formula & symmetry & case & functional & result \\
\hline
Mn2Fe4O3(PO4)3 & C2/c & - & r²SCAN+U & shear modulus of elasticity 54 GPa; elastic modulus (E) 144 GPa \\
Nb2SeS2 & C2 & - & r²SCAN+rVV10 & maximum local magnetic moment 1.10 Bohr magnetons; magnetization 0.00 T; energy advantage of parallel spin alignment over the best alternative arrangement -17 meV per magnetic atom \\
BiRuO4 & Pna21 & - & r²SCAN & maximum local magnetic moment 1.35 Bohr magnetons; magnetization 0.00 T; energy advantage of parallel spin alignment over the best alternative arrangement -164 meV per magnetic atom \\
ZnGaAlAs2S & P3m1 & - & HSE06 & enthalpy of formation -0.7 eV per atom \\
Zr2Se5 & Pmmn & - & r²SCAN+rVV10 & enthalpy of formation -1.3 eV per atom \\
VCrAl & I4mm & u: 6.3, j: 0.76, double counting: fixed, bands: r2scan, kelvin: 600 & r²SCAN+DMFT at 600 K with U = 6.3 eV, J = 0.76 eV and a fixed double counting & percentage of magnetic-ion-derived states at the poorer edge of the DMFT gap Eg, reported as 0 if Eg is zero or set by a wide band 0.00 % \\
LiMg2Fe3Te6 & P-31m & - & r²SCAN & maximum local magnetic moment 3.45 Bohr magnetons; magnetization 0.00 T; magnitude of the spin polarisation of the Fermi-level density of states 0.00 %; energy advantage of parallel spin alignment over the best alternative arrangement -61 meV per magnetic atom \\
SrGeO2 & P1 & - & r²SCAN & enthalpy of formation -2.3 eV per atom \\